Simulation summary

According to MACE-MPA-0+D3(BJ) (machine-learned potential), the (010) surface of Ba2SiO2S2 [P21/m] (12.1 Å film) has a surface energy of 0.66 J/m2. According to r²SCAN, neutral Gaᵢ in intermetallic CaAu₆Ga₂ [#162] (27-atom supercell, referenced to the pure elements) has a formation energy of 0.24 eV. According to MACE-MPA-0+D3(BJ) (machine-learned potential), AlO [I4/mmm] has a volume of 12.3 Å³/atom. According to HSE06, a (100)-oriented surface of ZrHfCN [#119] (t_film = 6.9 Å) has a work function of 2.75 eV. At the HSE06+BSE level, TlNaKPO₄ [#82] shows a binding energy of the lowest direct exciton of 0.882 eV, an energy of the lowest bright exciton of 4.032 eV and a refractive index at 589 nm with excitons of 1.992. According to HSE06, a (010)-oriented surface of intermetallic NbRu₂NiAl₂ [#38] (t_film = 8.4 Å) has a theoretical band gap of 0.00 eV. According to r²SCAN, SnAgSi₂Te₄ [#10] has a density of states within about 0.4 eV of the Fermi level of 0.323 states/eV per atom. According to vdW-DF, a (100) thin film of calcium iridium gallium silicide (CaIr₂GaSi) (roughly 8 angstroms thick, using the ordered phase's crystallographic axes, outermost calcium atoms replaced by lanthanum) has a theoretical band gap of 0.00 eV. At the HSE06+D3(BJ) level, a 2D sheet of SnZrSSe₃ [#31] (thickness 1 layer) (remark: doubtful: this k-mesh is coarse for a metal) shows an electron affinity of 5.95 eV. At the LDA level, a (110)-oriented surface of Y₆AsN₂S₂ [#12] (t_film = 5.3 Å) shows a work function of 3.10 eV. According to r²SCAN, a (001)-oriented surface of lanthanum chromium oxide (La₂CrO₆) [#15] (t_film = 4.0 Å) has an electron affinity of 2.80 eV. At the HSE06 level, neutral Ga_La in intermetallic MgLaPd₂Ga [#119] (25 atoms per supercell) shows a density of states within about 0.4 eV of the Fermi level of 0.400 states/eV per atom.